thermal ALD of ZrSi2 on Si-terminated ZrSi2(021) (setting with c < a < b) by sequential exposure to ZrCl4 and then Si3H8 (doses: 10 Pa for 2 s then 100 Pa for 10 s, with 5 s purges) was studied in a mean-field microkinetic model on rev-vdW-DF2 (worse than guessing on published processes) (remark: this model missed its lab check; some by-products' volatility is assumed; whether it grows is reversed if a metal atom can join or leave the film with one halogen; no growth of ZrSi2; that may be false, as this functional puts deposition too far uphill), where its net Si GPC at 100 °C equals 0.00 atoms/nm², its net Zr GPC at 100 °C equals 0.00 atoms/nm², its net Si GPC at 200 °C equals 0.00 atoms/nm², its net Zr GPC at 200 °C equals 0.00 atoms/nm², its net Si GPC at 300 °C equals 0.043 atoms/nm² and its net Zr GPC at 300 °C equals 0.021 atoms/nm².
thermal atomic layer deposition of TiSi2 from TiF4 followed by Si3H8 on the Si/Ti-terminated (131) surface of C54-TiSi2 (indexed with a < b < c) (doses: 10 Pa for 2 s then 100 Pa for 10 s, with 5 s purges) was studied in a mean-field microkinetic model on optB88-vdW//rev-vdW-DF2 (worse than guessing on published processes) (remark: this model missed its lab check; some by-products' volatility is assumed; no growth of TiSi2; that may be false, as this functional puts deposition too far uphill), where its net Si GPC at 100 °C equals 0.00 atoms/nm², its net Ti GPC at 100 °C equals 0.00 atoms/nm², its net Si GPC at 200 °C equals 0.00 atoms/nm², its net Ti GPC at 200 °C equals 0.00 atoms/nm², its net Si GPC at 300 °C equals 0.00 atoms/nm² and its net Ti GPC at 300 °C equals 0.00 atoms/nm².